Calculated properties

Compound  Space group  Functional  Result
lanthanum formate (La(HCO2)3)  R3m  DFT-r2SCAN  stiffness matrix element C11 120 GPa; stiffness matrix element C12 63.7 GPa; stiffness matrix element C13 50.6 GPa; stiffness matrix element C33 113 GPa; stiffness matrix element C44 27.4 GPa; stiffness matrix element C14 -8.9 GPa
Zn2PN3  Cmc21  DFT-r2SCAN  stiffness matrix element C11 347 GPa; stiffness matrix element C12 133 GPa; stiffness matrix element C13 105 GPa; stiffness matrix element C22 335 GPa; stiffness matrix element C23 117 GPa; stiffness matrix element C33 373 GPa
Co2VO3(PO4)  Cm  r2SCAN+U and HSE06  stiffness matrix element C11 194 GPa; stiffness matrix element C12 85.8 GPa; stiffness matrix element C13 103 GPa; stiffness matrix element C22 179 GPa; stiffness matrix element C23 116 GPa; stiffness matrix element C33 203 GPa
neodymium(III) formate (Nd(HCO2)3)  R3m  DFT-r2SCAN  stiffness matrix element C11 135 GPa; stiffness matrix element C12 70.5 GPa; stiffness matrix element C13 53.6 GPa; stiffness matrix element C33 129 GPa; stiffness matrix element C44 32.9 GPa; stiffness matrix element C14 -9.5 GPa
MnZrF6·5H2O  C2  r2SCAN+U+rVV10 and HSE06  stiffness matrix element C11 86.1 GPa; stiffness matrix element C12 26.0 GPa; stiffness matrix element C13 23.6 GPa; stiffness matrix element C22 115 GPa; stiffness matrix element C23 23.3 GPa; stiffness matrix element C33 52.6 GPa
Rb3SbS3  P213  r2SCAN+rVV10 and r2SCAN  stiffness matrix element C11 29.4 GPa; stiffness matrix element C12 11.2 GPa; stiffness matrix element C44 8.2 GPa
SrLaFeO4  I4mm  r2SCAN+U and HSE06  stiffness matrix element C11 250 GPa; stiffness matrix element C12 78.9 GPa; stiffness matrix element C13 113 GPa; stiffness matrix element C33 257 GPa; stiffness matrix element C44 81.6 GPa; stiffness matrix element C66 74.7 GPa
β-NaFeO2-type magnesium tin nitride  -  DFT-r2SCAN  stiffness matrix element C11 235 GPa; stiffness matrix element C12 100 GPa; stiffness matrix element C13 80.2 GPa; stiffness matrix element C22 221 GPa; stiffness matrix element C23 81.2 GPa; stiffness matrix element C33 220 GPa
AlNb3(AsO4)6  R3  DFT-r2SCAN  stiffness matrix element C11 94.4 GPa; stiffness matrix element C12 5.1 GPa; stiffness matrix element C13 24.8 GPa; stiffness matrix element C33 53.5 GPa; stiffness matrix element C44 31.5 GPa; stiffness matrix element C14 -4.1 GPa
MnRhSnO6  P42nm  PBEsol+U  stiffness matrix element C11 258 GPa; stiffness matrix element C12 210 GPa; stiffness matrix element C13 156 GPa; stiffness matrix element C33 435 GPa; stiffness matrix element C44 91.7 GPa; stiffness matrix element C66 208 GPa
Mg2SnSiP4  I-4  DFT-r2SCAN  stiffness matrix element C11 106 GPa; stiffness matrix element C12 51.2 GPa; stiffness matrix element C13 58.0 GPa; stiffness matrix element C33 88.3 GPa; stiffness matrix element C44 47.5 GPa; stiffness matrix element C66 40.5 GPa
Cu2BeGeTe4  I-4  r2SCAN+rVV10 and r2SCAN  stiffness matrix element C11 87.9 GPa; stiffness matrix element C12 46.1 GPa; stiffness matrix element C13 46.1 GPa; stiffness matrix element C33 85.9 GPa; stiffness matrix element C44 41.1 GPa; stiffness matrix element C66 41.7 GPa
Sr2MgZrS5  Cmc21  DFT-r2SCAN  stiffness matrix element C11 110 GPa; stiffness matrix element C12 22.1 GPa; stiffness matrix element C13 23.5 GPa; stiffness matrix element C22 65.0 GPa; stiffness matrix element C23 26.1 GPa; stiffness matrix element C33 46.7 GPa
ordered ZnTe0.8S0.2  Imm2  r2SCAN+rVV10 and r2SCAN  stiffness matrix element C11 97.7 GPa; stiffness matrix element C12 25.3 GPa; stiffness matrix element C13 44.4 GPa; stiffness matrix element C22 101 GPa; stiffness matrix element C23 45.5 GPa; stiffness matrix element C33 77.3 GPa
LiTiP2O7  P21  r2SCAN+U and HSE06  stiffness matrix element C44 61.2 GPa; stiffness matrix element C55 38.0 GPa; stiffness matrix element C66 61.3 GPa; stiffness matrix element C15 -24.1 GPa; stiffness matrix element C25 -27.2 GPa; stiffness matrix element C35 -24.0 GPa
TbAgTe2  P-421m  r2SCAN+rVV10 and r2SCAN  stiffness matrix element C11 69.8 GPa; stiffness matrix element C12 33.6 GPa; stiffness matrix element C13 38.7 GPa; stiffness matrix element C33 64.5 GPa; stiffness matrix element C44 27.5 GPa; stiffness matrix element C66 39.2 GPa